Calculated properties

Crystal, Space group, Case, Theory, Remark, Result
monoclinic ZrO2, -, "Ti_Zr-O_i pair, charge +2, atom: Ti with 8 O at 1.92 to 2.24 Å, part of the defect", PBEsol ΔSCF on r²SCAN geometries, "such values missed their lab check, which had only other elements", Ti 2p BE shift referenced to the titanium-on-zirconium defect with charge 0 0.51 eV
3C-GaP, -, "Si_Ga-v_Ga pair, charge -2, Cs symmetry, atom: the defect's Si, with 4 P as neighbours", r2SCAN, -, highest single-atom vibrational wavenumber with all other atoms frozen 388 cm^-1; Einstein-oscillator wavenumber ν̃_E for one atom vibrating along its second-stiffest axis in an otherwise rigid lattice 352 cm^-1; single-atom vibrational frequency in the softest direction with all other atoms frozen 351 cm^-1
Al3Sc, Pm-3m, "L1_2, 4 GPa constant pressure, tensile load along [111], other stress components relaxed, stress and strain referenced to the state under pressure", r2SCAN, past the first instability in r2SCAN, volumetric strain at a tensile strain of 17.5% 13.8 %; volumetric strain at a tensile strain of 20% 15.9 %; volumetric strain at a tensile strain of 22.5% 18.0 %; volumetric strain at a tensile strain of 25% 20.2 %; volumetric strain at a tensile strain of 27.5% 22.5 %; volumetric strain at a tensile strain of 30% 24.8 %
Ta2C, P-3m1, "diffusion of interstitial N, fast-diffusion direction, parallel to the (001) plane", r²SCAN + harmonic transition-state theory, "not checked against measurements; one saddle of the network is mostly a move of host atoms, with an assumed prefactor", base-10 logarithm of the diffusivity D (m²/s) at 100 °C -40.2; base-10 logarithm of the diffusivity D (m²/s) at 400 °C -25.0; base-10 logarithm of the diffusivity D (m²/s) at 800 °C -17.9; diffusion activation energy Q (from the slope of the Arrhenius plot at 400 °C) 2.53 eV; log₁₀[D₀/(m² s⁻¹)] at 400 °C -6.1
clean Ag(111), -, "ordered monolayer of the phosphonic acid C6H7O3P (R-PO(OH)2 → RPO3H* + ½ H2, R = phenyl)", r²SCAN+rVV10 on rev-vdW-DF2 geometries, "not checked against measurements; a small difference, which magnifies errors", differential reaction energy per molecule from 3.47 to 3.97 molecules/nm² (negative = favorable) -2.4 eV; differential reaction energy per molecule from 3.97 to 4.63 molecules/nm² (negative = favorable) -2.3 eV
interstitial hydrogen in amorphous indium gallium magnesium oxide (In:Ga:Mg = 1:1:1), -, "realization no. 1 of the 154-atom cell, electron chemical potential at the CBM, atomic reference ½H2", HISS, "a learned potential made the glass; the activation energy is too high, to judge by measurements on In-Ga-Zn oxides; corrected for the glass's own relaxation", "combined formation (lowest) and long-range migration energy, E_f + Eb, in the +1 charge state 1.00 eV"
one scandium atom incorporated on the nickel sublattice of NiSi at 0.3 Å below the Ni/Si-terminated (111) face, -, "scandium atom shifts off its nominal site on relaxing, crystal axes b < a < c", rev-vdW-DF2, this method missed its lab check on pure metals; a host atom moved far off its site, substitution energy of Sc for Ni relative to solid Sc and ferromagnetic bulk Ni -0.18 eV
Co(CO)2(NO)* dissociation into Co(CO)(NO)* and CO* on the Co/Si-terminated CoSi2(110) surface, -, -, harmonic transition-state theory on RPBE//rev-vdW-DF2, the saddle has no imaginary mode on a rigid slab, log10 of the forward rate constant in s⁻¹ at 200 °C 12.3; log10 of the forward rate constant in s⁻¹ at 300 °C 12.3; log10 of the forward rate constant in s⁻¹ at 400 °C 12.3; log10 of the backward rate constant in site⁻¹ s⁻¹ at 300 °C and unit coverages 7.0
W(110)/monoclinic HfO2(010)/W(110) stack, -, W atom (bonded to 1 O at 2.31 Å and 8 W at 2.67 to 3.33 Å; 2.7 Å from the defect's centre; 0.3 Å outside the electrode's outer plane) at Si on Hf's site (2.8 Å into the monoclinic HfO2(010) from the electrode's outer plane) in a stack, r²SCAN ΔSCF, atoms' shifts narrowly missed their lab check; one small model of the interface; includes a wider rearrangement of the stack; atoms move off their sites, Fermi-level-referenced W 4f7/2 binding energy (calibrated with one measured line) 31.23 eV; W 4f core-level shift (CLS) referenced to the mean binding energy within the electrode in the absence of the defect 0.20 eV
amorphous SiO2 (low density), -, "one NO molecule, one amorphous cell, at the diffusion path's bottleneck, nearest atom 2.93 Å from its center in the gas-free matrix, minimum penetrant–matrix distance N–O 2.95 Å", r²SCAN on r²SCAN+rVV10 geometries, "not checked against measurements; the glass is a bond-switching model; the search can miss sites where the gas takes an electron or reacts; what the saddle joins is unconfirmed; the top is approximate, as no saddle converged", "activation energy for permeation, from the gas phase to the top of the easiest path through the glass -0.03 eV; energy barrier for diffusion along the easiest path through the glass (highest point minus lowest-energy site) 0.10 eV"
gas-phase abstraction SiH(N(CH3)2)3 + O → SiH(N(CH2)(CH3))(N(CH3)2)2 + OH, -, -, PBE0-D3(BJ)//ωB97X-D3(BJ), the same calculation in ωB97M-V missed its lab check on activation energies, H(TS) − H(separated reactants) at 298 K on the triplet (S = 1) surface -20.5 kJ mol⁻¹
bare W(110), -, "C atom (in C12H30MoN4; bonded to 3 H and N; one of 4 alike) of reacted Mo(NtBu)2(NMe2)2 (split into C10H24MoN3 (on W) and C2H6N (on W)), coverage 0.67 per nm²", r²SCAN+rVV10, other products may be lower, length of the shortest carbon–hydrogen bond 1.09 Å; longest C–H bond length 1.11 Å; C-N bond distance 1.46 Å; vertical distance above the highest heavy atom of the adsorbate-free surface 2.9 Å
"α-AlF3(01-12), six-coordinated site", -, "reaction Al* + F* + Hhfac(g) → Al(hfac)* + HF(g) at a top Al atom (originally bonded to 6 F), lateral cell area of 1.92 nm²", RPBE//r²SCAN+rVV10, not checked against measurements, reaction energy of the ligand uptake step 0.38 eV
CH3OH on the (0001) surface of ruthenium precovered with 5.9 CH3 species per nm², -, simulation cell of 1.02 nm² in the surface plane, optB88-vdW//rev-vdW-DF2, the same calculation in rev-vdW-DF2 missed its lab check on clean surfaces, "adsorption energy, with more negative values meaning stronger binding -0.63 eV; ΔΔE_ads vs. clean surface (positive = weaker binding) 0.15 eV"
ZrSiO4, I41/amd, Bi_Si, r²SCAN with HSE06 band edges, this method missed its lab check, upper limit of the stable charge-state range 1 e; lowest charge state that is stable -1 e
bare (110) surface of rutile TiO2, -, "recoil ejection of O from the surface, O sitting 1.11 Å below the top atom, 3-fold coordinated to substrate Ti, kicked straight out along the normal, lateral cell area 1.15 nm², 0 K", r2SCAN, -, mean O-Ti bond length between it and the substrate before the kick 1.97 Å; QTAIM charge of the kicked O atom prior to the kick -1.17 e; pre-recoil average Bader net charge of the titanium atoms bonded to it 2.24 e
Ge interstitial in a-Ta50C25N25, -, "seeded in the largest open-volume sites and relaxed, site-averaged", r2SCAN, a learned potential made the glass, QTAIM charge of Ge at the saddle point of the hop with the smallest migration barrier -0.21 e; atoms-in-molecules (AIM) volume of Ge at the saddle of the easiest diffusion jump 16.4 Å^3; atomic magnetic moment of Ge at the saddle of the minimum-barrier hop 0 Bohr magnetons; dNN(Ge) at the saddle point of the lowest-barrier hop 2.02 Å
additional N atom in a-Ta50C25N25, -, "single periodic cell, energetically preferred site, surrounded by Ta at 2.10, 2.14, 2.15, 2.19, 2.25 Å", r2SCAN, a learned potential made the glass, q_Bader(N) -1.62 e; estimated partial volume per N atom 4.3 Å^3; max. displacement u_max of the host atoms (reached by C) 0.69 Å
"TaN(100) (cubic, clean, distorted)", -, "C atom (bonded to O and 2 C, and to Ta of the surface) of intact adsorbed acetone, surface coverage 0.65 nm⁻²", r²SCAN+rVV10, "the thin slab distorts; the surface is metastable, as it has a lower form", C-O bond distance 1.49 Å; C–C bond length 1.52 Å; distance from adsorbate C to the bonded surface Ta atom 2.29 Å; vertical distance above the highest heavy atom of the adsorbate-free surface 1.6 Å
hexagonal BN, -, "Al_B-B_N pair, at the measured lattice, charge +2, atom: N with 4 B at 1.54 to 1.63 Å, 1.6 Å from the defect", HSE06 ΔSCF on r²SCAN geometries, such values missed their lab check, N 1s XPS chemical shift relative to the defect-free host 3.19 eV
clean Ir(111), -, "band of the symmetric Ru-O stretch of O bonded to Ir and Ru (one mode per cell) at the reacting site after the step RuO4 → RuO3* + O*, lateral cell size 1.0 nm²", PBEsol, not checked against measurements; the product may have lower forms, "infrared intensity I⊥ (per cell, field perpendicular to the surface plane) 1.6 km/mol"
PtAl2, Fm-3m, "fluorite structure, equibiaxial tensile strain in the (100) plane, relaxed along the plane normal", RPBE, past the first instability in r2SCAN, mean in-plane true stress σ∥ (biaxial ε = 24%) 19.9 GPa; mean in-plane true stress σ∥ (biaxial ε = 26%) 19.9 GPa; mean in-plane true stress σ∥ (biaxial ε = 28%) 19.7 GPa; mean in-plane true stress σ∥ (biaxial ε = 30%) 19.4 GPa
zinc-blende BP, F-43m, "Li on B's site, with the pure elements as reservoirs", r²SCAN with HSE06 band edges, not checked against measurements, energy of defect formation with the Fermi level at the gap centre 3.83 eV; ground-state defect charge for EF − EV = Eg/2 -1 e
amorphous InGaZnO_x (In/Ga/Zn molar ratio 4/1/1), -, "O atom (bonded to 3 In; to 4 In without the defect; 3.67 Å from the defect) at interstitial H (charge -1; as a hydroxyl; nearest metals Ga at 2.4 Å, In at 2.7 Å, In at 2.7 Å, In at 2.9 Å and In at 3.1 Å)", r2SCAN, "such values missed their lab check; a learned potential made the glass; metals trap two of the electrons, and in HSE06 such forms are almost never as stable as charge +1; includes a lasting rearrangement of the glass", ¹⁷O NMR quadrupolar coupling parameter C_Q 3.54 MHz; EFG tensor asymmetry 0.07